Calculated properties

Q: What does r2SCAN+D4 give for the (100) face of monoclinic Cd2ZnS3 (C2) (slab thickness = 6.0 Å) (remark: doubtful: it includes the strain energy of another functional's geometry)?
A: The surface energy is 0.60 J/m².

Q: What does r2SCAN+D3(BJ) give for trigonal Pb3Sn2GeP6 (P31m) (remark: doubtful)?
A: The hole mass (harmonic mean over directions) is 0.437 m_e.